First-principles data

dried a-SiO$_2$ with strained, exposed Si sites and 1.4 free OH/nm², reaction GeH4 → GeH3* + H* (with the H going to the surface's O, opening one of the surface's Si-O bonds), 1.45 nm² cell; r²SCAN+rVV10 (remark: one patch of a glass that a learned potential made; the slab has a lower form); Bader charge of the reacting O atom at the transition state: -1.52 e; Bader charge of the reacting Si atom at the transition state: 3.17 e; Bader charge of the reacting Ge atom at the transition state: 1.02 e; Bader charge of the reacting H atom at the transition state: -0.09 e
amorphous HfO2 with 6.7 OH per nm², reaction O-H* + HfCl4 → O-HfCl3* + HCl at a full inhibitor layer of butylphosphonic acid (bound by BuPO3H2 + OH* → PC4H10O3* + H2O; 3.3 per nm²), 1.19 nm² cell; r²SCAN+rVV10 (remark: one patch of a glass that a learned potential made); Bader charge of the reacting O atom at the transition state: -1.33 e; Bader charge of the reacting H atom at the transition state: 0.38 e; Bader charge of the reacting Hf atom at the transition state: 2.57 e; Bader charge of the reacting Cl atom at the transition state: -0.37 e